Formula; Space group; System; Method; Remark; Result
amorphous SiO2 with 4.1 OH/nm²; -; "band of the bend of CH bonded to two C and Hf (the 2nd highest in wavenumber of 6 such; one mode per cell) at the reacting site after the step O-H* + (O)2Hf(C5H5)(NMe2)* → (O)3Hf(C5H5)* + HNMe2 (earlier: HfCp(NMe2)3 binds at O-H and loses NMe2 as HNMe2, then the grafted group loses NMe2 as HNMe2 to another O-H), 1.5 nm² cell"; DFT-PBEsol; "not checked against measurements; one small patch, and a learned potential made the glass; the product may have lower forms; rough, from few k-points"; IR band intensity per simulation cell (sum over both field directions parallel to the surface) 0.2 km/mol
single palladium adatom at an A-type step, with its square microfacet, on Rh(111); -; -; transition-state theory on PBEsol; "the same calculation in r2SCAN+rVV10 missed its lab check on barriers; the prefactor is assumed, and may be tenfold off"; "per-path rate constant for interlayer exchange down the step at 25 °C 0.065 s⁻¹; per-path rate constant for interlayer exchange down the step at 100 °C 32 s⁻¹; per-path rate constant for interlayer exchange down the step at 250 °C 38000 s⁻¹; per-path rate constant for interlayer exchange down the step at 400 °C 1.9e+06 s⁻¹"
bixbyite indium(III) oxide; No. 206; Se replacing O, net spin 0 μB at charge +4 and 1 μB at charge +3; DD-r²SCAN; "it has rearranged away from the named sites; one charge is never the lowest (negative U); from an extrapolated curve; such barriers missed their lab check, and real ones can be far lower"; "Eb,n (classical, CC diagram, q = +4 before capture) 0.11 eV; Marcus activation energy for electron capture by the defect in charge state +4 0.10 eV"
ligand redistribution RuOF4(g) + SiH2Cl2(g) → RuH(O)F3(g) + SiHCl2F(g); -; -; transition-state theory with Eckart tunneling on ωB97M-V//ωB97X-D3(BJ); not checked against measurements; "log₁₀ reaction probability per collision (100 °C, high-pressure limit) -12.5; log₁₀ reaction probability per collision (200 °C, high-pressure limit) -11.0; log₁₀ reaction probability per collision (300 °C, high-pressure limit) -10.0; log₁₀ reaction probability per collision (400 °C, high-pressure limit) -9.3"
amorphous In-Ga oxide (In:Ga = 1:2); -; "H atom (of a hydroxyl; nearest O at 0.999 and 1.55 Å; its O has Ga at 1.86 Å (which has 4 O), Ga at 1.90 Å (4 O)) at interstitial H (charge -1; as a hydroxyl; nearest metals Ga at 2.4 Å, Ga at 2.5 Å, Ga at 2.5 Å, In at 2.9 Å and Ga at 3.2 Å)"; LAK on r²SCAN geometries; "such values missed their lab check, which had only other elements; a learned potential made the glass; metals trap two of the electrons, and in HSE06 such forms are almost never as stable as charge +1"; "²H quadrupole coupling C_Q (eQV_zz/h) 0.189 MHz; ηQ 0.05"
aminated m-HfO2(001) surface with bridging NH2 and bridging OH coverages of 3.8 and 3.8 nm⁻², respectively; -; "surface Hf atom (bonded to 6 O; 1.7 Å below the adsorbate-free surface's top heavy atom) beside intact adsorbed Cl2, coverage 0.95 per nm²"; r²SCAN on r²SCAN+rVV10 geometries; "the surface is metastable, as it has a lower form; at best metastable, as a reacted form is lower; a bond of the surface opens"; "ground-state Bader charge of Hf 2.61 e; Hf Bader charge (core-hole state, incl. hole charge) 2.75 e"
H2O adsorbed on Ru(0001) precovered with 6.9 CH3 per nm²; -; 1.02 nm² cell; rev-vdW-DF2; -; "net atoms-in-molecules (AIM) charge of the adsorbate 0.02 e; adsorption-induced work function change -0.05 eV; highest-frequency harmonic mode of the adsorbate 3623 cm⁻¹"
P on Si's site with added H near the interface of HfO2/SiO2 on Si(001); -; 7.2 Å into the Si from interface 1, the upper (001) face of Si against SiO2; HISS; "one site in one model; the passivant doesn't stay bonded at the defect; not checked against measurements"; energy change on passivation, with atoms exchanged with H2 molecules and the Fermi level at the centre of the silicon band gap (negative if energy is released) 1.37 eV